Computed values

Crystal, System, Theory, Si Bader charge q (ground state) [e], Change in Si Bader charge relative to the perfect crystal [e]
low quartz (SiO2), "Pb atom occupying a Si lattice site (PbSi), charge 0, atom: Si with 4 O at 1.60 to 1.62 Å, 3.3 Å from the defect", r2SCAN, 3.22, -0.01